LDA run on TaMo2WN4 (space group P-6m2) finished: electronic DOS in a window of about ±0.4 eV centered on the Fermi energy = 0.342 states/eV per atom
GFN1-xTB (tight binding) run on Ga6P2NAs3 (space group P31m) finished: bulk elastic modulus = 65 GPa